{"formula": "wurtzite aluminum arsenide", "case": "(10-10) slab, 3.5 Å film", "expt.": "AlAs (F-43m): ionisation energy 6 eV", "xc": "GGA-PBE", "valence band maximum below the vacuum level [eV]": 5.62}